Computed values

PBE+D3(BJ) predicts that Hf4SeS7 [P3m1] has a bulk modulus of 38 GPa.